First-principles data

1. MoOI2 on Mo(111): detailed balance with unit sticking on optB88-vdW//rev-vdW-DF2 (remark: the same calculation in rev-vdW-DF2 missed its lab check on binding energies; a bond is so stretched that an adsorbate may be little more than its pieces) log10 of the desorption rate constant in s⁻¹ at 200 °C -56.4, log10 of the desorption rate constant in s⁻¹ at 300 °C -43.3, log10 of the desorption rate constant in s⁻¹ at 400 °C -34.1